At the PBE level, Sc$_4$In$_2$AlN$_7$ (scandium indium aluminum nitride) in R3m, rhombohedral shows a hole mass (harmonic mean over directions) of 0.536 m_e.